Calculated properties

G₀W₀@r²SCAN (with r²SCAN's spin-orbit coupling added) run on cubic BaZrO3 (Pm-3m) finished: calculated lowest direct G₀W₀ quasiparticle gap including SOC = 5.40 eV, calculated Eg,dir − Eg (G0W0+SOC) = 0.28 eV
r²SCAN+rVV10 run on (11-1) In2S5 surface (No. 12) (remark: perhaps lowered by a distortion) finished: specific surface energy = 0.22 J m⁻²
r²SCAN+rVV10 run on (1-10) Sn2Hg3Ag4Se9 surface (No. 1) (remark: may be polar) finished: specific surface energy = 0.40 J m⁻²
r2SCAN meta-GGA run on Pt2CuSn (I4/mmm) finished: magnetic moment = 0.00 μ_B/atom
the study of a defect (r²SCAN, against HSE06's band edges) run on In3GaO6 (Ia-3), interstitial Al finished: E_form (mid-gap Fermi level, growth conditions favoring the defect) = -0.71 eV, formation energy of the interstitial with the Fermi level at midgap, referenced to the pure element = -4.38 eV
r²SCAN+rVV10 run on (001) Sr3GeO surface (No. 62) (remark: perhaps lowered by a distortion) finished: specific surface energy = 0.75 J m⁻²
r2SCAN meta-GGA run on NaSr2Ga7 (C222), (001) surface finished: work function = 2.95 eV
a hydrogen-like model (on r²SCAN+rVV10's band mass) run on Sn2BeMgAs4 (No. 82), interstitial Li (remark: a hydrogen-like estimate) finished: donor energy level below the bottom of the conduction band = 0.01 eV, distance of the deepest charge transition level from the closer band edge = 0.01 eV